Task: estimate the mBEEF result for Ba2AsH (P4/nmm).
Answer: average electron effective mass 0.34 m₀

Task: estimate the DFT-PBEsol result for KSnH (P2_1/m).
Answer: average electron effective mass 0.13 m₀

Q: What does DFT-r2SCAN give for Cs2Pb2I3Br3 (Pmc2_1)?
A: The average electron effective mass is 0.67 m₀.

Task: estimate the vdW-DF-cx result for FrK2NbO4 (I-42m).
Answer: average electron effective mass 0.51 m₀

Task: estimate the r2SCAN+rVV10 result for PbMnBr4 (P2/m) (remark: doubtful).
Answer: average electron effective mass 1.81 m₀

Q: What does DFT-PBEsol give for KCuH2 (I-42d)?
A: The average electron effective mass is 0.40 m₀.

Task: estimate the DFT-PBEsol result for MgCd2HgSeTe3 (P1) (remark: doubtful: it relaxed to a cell whose proportions differ from the given one's by over 8%).
Answer: average electron effective mass 0.05 m₀

Q: What does DFT-r2SCAN give for a two-dimensional (2D) nanosheet of AsSeCl (C2/m) (2 layers)?
A: The average electron effective mass is 0.52 m₀.